Computed values

β-Si3N4(0001) functionalized with NH2 at 6.0/nm² and NH at 6.0/nm², band of the bend of NH bonded to two Si (mixed with the rock of BH2 bonded to B and N; the 3rd highest in wavenumber of 3 such; one mode per cell) at the reacting site after the step N-H* + B2H6 → N-B2H5* + H2, slab model with a cell area of 1.5 nm² by rev-vdW-DF2 (remark: not checked against measurements; the product may have lower forms) → integrated IR absorption intensity per cell, polarised along the surface normal 4.3 km/mol
hydroxylated (101) face of α-cristobalite SiO2 with 4.9 OH nm⁻² present as single silanols, band of the Si-O stretch of OH bonded to Si (mixed with the motion of the slab's own bonds; 3 modes per cell) at the reacting site after the step O-H* + HfBr4 → O-HfBr3* + HBr, slab model with a cell area of 1.6 nm² by DFT (PBEsol) (remark: not checked against measurements; the product may have lower forms) → integrated IR absorption intensity per cell, polarised along the surface normal 43 km/mol
Si(111) slab with H atoms on the remaining surface sites, band of the bend of SiH bonded to three Si (4 modes per cell) at the reacting site after the step B2H6(g) → BH3* + BH3(g) (at two neighbouring top atoms (bare Si and bare Si)), slab model with a cell area of 1.2 nm² by r²SCAN+rVV10 (remark: not checked against measurements; the product may have lower forms) → integrated IR absorption intensity per cell, polarised along the surface normal 0.1 km/mol
hydroxylated α-Al2O3(0001), with 15.3 bridging OH per nm², band of the symmetric Si-C stretch of CH3 bonded to Si (one mode per cell) at the reacting site after the step O-H* + SiMe2(NMe2)2 → O-SiMe2(NMe2)* + HNMe2, 1.4 nm² cell by r²SCAN+rVV10 (remark: not checked against measurements; the product may have lower forms) → integrated IR absorption intensity per cell, polarised along the surface normal 0.1 km/mol